formula & theory & closest Br(ads)–Mo(surf) contact [Å] & length of the Br–H bond in the adsorbed state [Å] \\
\hline
HBr adsorbate on Mo(111) & rev-vdW-DF2 & 2.76 & 1.48 \\